amorphous In-Ga-Zn-O (In:Ga:Zn = 1:3:2), O atom (neighbours Ga at 1.83 Å (which has 4 O), Ga at 1.87 Å (5 O), Ga at 1.96 Å (5 O)), non-defective cell, melt-quench realization 1, spectrum broadened by 1 eV, photon energies calibrated using the experimental ZnO peak | LAK with a full core hole on r2SCAN geometries (remark: not checked against measurements; a learned potential made the glass) | oxygen K-edge photoabsorption cross section at peak 1 of 2: 1.17 Mb | σ_abs at O K-edge peak 2 of 2: 0.86 Mb
amorphous InGaZnO4 (cooled at 270 K/ps), O atom (neighbours Ga at 1.87 Å (which has 4 O), Ga at 1.88 Å (4 O), In at 2.20 Å (6 O)), defect-free, quenched sample 2, 1 eV broadening, energy scale calibrated to ZnO's measured peak | r2SCAN with a full core hole (remark: not checked against measurements; a learned potential made the glass) | oxygen K-edge photoabsorption cross section at peak 1 of 2: 1.13 Mb | σ_abs at O K-edge peak 2 of 2: 0.98 Mb
amorphous In-Ga-Zn-O (In:Ga:Zn = 2:1:1), O atom (neighbours Ga at 1.85 Å (which has 4 O), Zn at 1.87 Å (3 O), Zn at 2.00 Å (5 O)), non-defective cell, melt-quench realization 2, spectrum broadened by 1 eV, photon energies calibrated using the experimental ZnO peak | LAK with a full core hole on r2SCAN geometries (remark: not checked against measurements; a learned potential made the glass) | oxygen K-edge photoabsorption cross section at peak 1 of 4: 0.80 Mb | σ_abs at O K-edge peak 2 of 4: 0.85 Mb | σ_abs at the 3rd of 4 O K-edge peaks: 0.75 Mb | photoabsorption cross-section σ at O K-edge peak 4 of 4: 0.57 Mb
amorphous In-Ga-Zn-O (In:Ga:Zn = 10:1:1), O atom (neighbours In at 2.11 Å (which has 6 O), In at 2.12 Å (4 O), Zn at 2.13 Å (4 O), In at 2.28 Å (3 O); 3.35 Å from the defect) at an O vacancy (charge 0; the missing O was bonded to 3 In; nearest metals In at 1.3 Å, In at 1.9 Å, In at 2.5 Å, In at 3.6 Å and In at 3.6 Å), 1 eV broadening, energies calibrated against the measured ZnO peak | LAK with a full core hole on r2SCAN geometries (remark: not checked against measurements; a learned potential made the glass; includes a lasting rearrangement of the glass) | oxygen K-edge photoabsorption cross section at peak 1 of 2: 1.08 Mb | σ_abs at O K-edge peak 2 of 2: 0.67 Mb
amorphous In-Ga-Zn-O (In:Ga:Zn = 1:1:2), O atom (neighbours Ga at 1.87 Å (which has 4 O), Zn at 2.01 Å (4 O), Ga at 2.15 Å (5 O), In at 2.22 Å (5 O)), non-defective cell, melt-quench realization 3, spectrum broadened by 1 eV, photon energies calibrated using the experimental ZnO peak | r2SCAN with half a core hole (remark: not checked against measurements; a learned potential made the glass) | oxygen K-edge photoabsorption cross section at peak 1 of 3: 0.89 Mb | σ_abs at O K-edge peak 2 of 3: 1.06 Mb | σ_abs at the 3rd of 3 O K-edge peaks: 1.23 Mb
amorphous In-Ga-Zn-O (In:Ga:Zn = 2:1:2), O atom (neighbours Ga at 1.83 Å (which has 4 O), Ga at 1.95 Å (5 O), In at 2.21 Å (6 O); 3.92 Å from the defect) at an O vacancy (charge 0; the missing O was bonded to 2 In, 1 Ga and 1 Zn; nearest metals Zn at 1.5 Å, In at 1.9 Å, Ga at 2.5 Å, In at 2.6 Å and Zn at 3.1 Å), 1 eV broadening, energies calibrated against the measured ZnO peak | r2SCAN with half a core hole (remark: not checked against measurements; a learned potential made the glass) | oxygen K-edge photoabsorption cross section at peak 1 of 2: 1.15 Mb | σ_abs at O K-edge peak 2 of 2: 0.95 Mb
amorphous In-Ga-Zn-O (In:Ga:Zn = 1:3:6), O atom (neighbours Ga at 1.88 Å (which has 4 O), Zn at 1.98 Å (4 O), Zn at 2.10 Å (4 O), In at 2.25 Å (5 O)), non-defective cell, melt-quench realization 2, spectrum broadened by 1 eV, photon energies calibrated using the experimental ZnO peak | r2SCAN with a full core hole (remark: not checked against measurements; a learned potential made the glass) | oxygen K-edge photoabsorption cross section at peak 1 of 3: 1.15 Mb | σ_abs at O K-edge peak 2 of 3: 1.18 Mb | σ_abs at the 3rd of 3 O K-edge peaks: 0.46 Mb
a-In-Zn-O (cation ratio In:Zn = 1:1), O atom (neighbours Zn at 1.92 Å (which has 4 O), In at 2.18 Å (6 O), In at 2.23 Å (5 O), In at 2.38 Å (3 O); 3.76 Å from the defect) at an O vacancy (charge 0; the missing O was bonded to 2 In and 1 Zn; nearest metals In at 1.7 Å, Zn at 2.0 Å, In at 2.2 Å, In at 3.1 Å and Zn at 3.8 Å), 1 eV broadening, energies calibrated against the measured ZnO peak | r2SCAN with half a core hole (remark: not checked against measurements; a learned potential made the glass) | oxygen K-edge photoabsorption cross section at peak 1 of 4: 1.14 Mb | σ_abs at O K-edge peak 2 of 4: 0.98 Mb | σ_abs at the 3rd of 4 O K-edge peaks: 0.76 Mb | photoabsorption cross-section σ at O K-edge peak 4 of 4: 0.66 Mb
amorphous In-Ga-Zn-O (In:Ga:Zn = 1:1:4), O atom (neighbours Zn at 1.93 Å (which has 4 O), Zn at 1.95 Å (4 O), Zn at 1.99 Å (4 O), Zn at 2.03 Å (3 O); 2.96 Å from the defect) at an O vacancy (charge 0; the missing O was bonded to 1 In, 1 Ga and 1 Zn; nearest metals In at 1.1 Å, Zn at 1.8 Å, Ga at 2.9 Å, Zn at 3.1 Å and Zn at 3.3 Å), 1 eV broadening, energies calibrated against the measured ZnO peak | LAK with a full core hole on r2SCAN geometries (remark: not checked against measurements; a learned potential made the glass) | oxygen K-edge photoabsorption cross section at peak 1 of 2: 1.03 Mb | σ_abs at O K-edge peak 2 of 2: 0.38 Mb
amorphous In-Ga-Zn oxide (In:Ga:Zn = 1:2:1), O atom (neighbours Ga at 1.87 Å (which has 5 O), Zn at 1.92 Å (4 O), In at 2.04 Å (5 O); 2.71 Å from the defect) at an O vacancy (charge 0; the missing O was bonded to 1 In and 2 Ga; nearest metals In at 1.6 Å, Ga at 1.7 Å, Ga at 2.1 Å, Ga at 3.5 Å and Ga at 3.7 Å), 1 eV broadening, energy scale calibrated to ZnO's measured peak | r2SCAN with half a core hole (remark: not checked against measurements; a learned potential made the glass) | oxygen K-edge photoabsorption cross section at peak 1 of 3: 0.78 Mb | σ_abs at O K-edge peak 2 of 3: 0.90 Mb | σ_abs at the 3rd of 3 O K-edge peaks: 0.44 Mb
amorphous In-Ga-Zn-O (In:Ga:Zn = 3:1:2), mean spectrum of 8 random O atoms, non-defective cell, melt-quench realization 1, spectrum broadened by 1 eV, photon energies calibrated using the experimental ZnO peak | LAK with a full core hole on r2SCAN geometries (remark: not checked against measurements; a learned potential made the glass) | σ_peak of the O K-edge absorption (single peak): 0.90 Mb
amorphous In-Ga-Zn-O (In:Ga:Zn = 5:1:3), mean spectrum of 8 random O atoms, non-defective cell, melt-quench realization 4, spectrum broadened by 1 eV, photon energies calibrated using the experimental ZnO peak | LAK with a full core hole on r2SCAN geometries (remark: not checked against measurements; a learned potential made the glass) | oxygen K-edge photoabsorption cross section at peak 1 of 2: 0.92 Mb | σ_abs at O K-edge peak 2 of 2: 0.75 Mb
In₂O₃ in the amorphous phase, O atom (neighbours In at 2.10 Å (which has 5 O), In at 2.12 Å (5 O), In at 2.30 Å (6 O), In at 2.30 Å (6 O)), non-defective cell, melt-quench realization 4, spectrum broadened by 1 eV, photon energies calibrated using the experimental ZnO peak | r2SCAN with half a core hole (remark: not checked against measurements; a learned potential made the glass) | oxygen K-edge photoabsorption cross section at peak 1 of 3: 1.23 Mb | σ_abs at O K-edge peak 2 of 3: 0.92 Mb | σ_abs at the 3rd of 3 O K-edge peaks: 0.46 Mb
amorphous Ga2O3, O atom (neighbours Ga at 1.81 Å (which has 3 O), Ga at 1.89 Å (4 O), Ga at 1.97 Å (6 O); 2.83 Å from the defect) at an O vacancy (charge 0; the missing O was bonded to 3 Ga; nearest metals Ga at 1.3 Å, Ga at 1.8 Å, Ga at 1.9 Å, Ga at 3.2 Å and Ga at 3.4 Å), 1 eV broadening, energy scale calibrated to ZnO's measured peak | LAK with a full core hole on r2SCAN geometries (remark: not checked against measurements; a learned potential made the glass; includes a lasting rearrangement of the glass) | oxygen K-edge photoabsorption cross section at peak 1 of 4: 1.10 Mb | σ_abs at O K-edge peak 2 of 4: 0.87 Mb | σ_abs at the 3rd of 4 O K-edge peaks: 0.56 Mb | photoabsorption cross-section σ at O K-edge peak 4 of 4: 0.58 Mb
amorphous In-Ga-Zn-O (In:Ga:Zn = 4:1:1), O atom (neighbours Ga at 1.91 Å (which has 4 O), Zn at 2.04 Å (4 O), In at 2.14 Å (5 O), In at 2.21 Å (6 O); 3.8 Å from the defect) at an O vacancy (charge +2; the missing O was bonded to 2 In, 1 Ga and 1 Zn; nearest metals Ga at 2.3 Å, In at 2.3 Å, In at 2.5 Å, Zn at 2.7 Å and In at 3.6 Å), 1 eV broadening, energies calibrated against the measured ZnO peak | r2SCAN with a full core hole (remark: not checked against measurements; a learned potential made the glass; includes a lasting rearrangement of the glass) | oxygen K-edge photoabsorption cross section at peak 1 of 3: 1.20 Mb | σ_abs at O K-edge peak 2 of 3: 0.65 Mb | σ_abs at the 3rd of 3 O K-edge peaks: 0.47 Mb